r²SCAN run on ScNiRh2B (P4/mmm, No. 123) finished: density = 8.21 g/cm^3, energy above the convex hull of competing phases = -13 meV atom⁻¹, cohesive energy of the solid = 5.90 eV per atom, electronic DOS g(E_F) = 0.04 per eV per atom